HSE06 gives an indium-on-phosphorus antisite defect in InP (charge -1, spin 1/2, about Cs symmetry, nucleus: In with 4 P at 2.55 to 2.56 Å, 6.51 Å from the atom with the most spin, mean of 2 alike) (remark: the isotropic part lacks core polarization) a principal ¹¹⁵In hyperfine value (smallest in size) of 63.6 MHz, a principal ¹¹⁵In hyperfine value (middle in size) of 65.0 MHz and a principal ¹¹⁵In hyperfine value (largest in size) of 84.8 MHz.
HSE06 gives a defect pair of a hafnium dopant on an indium site and the oxygen self-interstitial in bixbyite In2O3 (space group Ia-3) (charge 0, spin 1/2, on the In site with 6 O at a mean 2.19 Å, about C1 symmetry, nucleus: In with 6 O at 2.10 to 2.23 Å, 2.1 Å from the atom with the most spin) (remark: this charge is never the stable one; the isotropic part lacks core polarization) a principal ¹¹⁵In hyperfine value (smallest in size) of -66.3 MHz, a principal ¹¹⁵In hyperfine value (middle in size) of -66.8 MHz and a principal ¹¹⁵In hyperfine value (largest in size) of -71.9 MHz.